With PBEsol, we obtain for HfCo2Bi in Fm-3m (compare: mixture) a band gap in PBEsol of 0.00 eV.

Calculations on hexagonal anhydrous calcium sulfate in P-6, hexagonal (compare: structure) with PBEsol yield a band gap in PBEsol of 3.37 eV.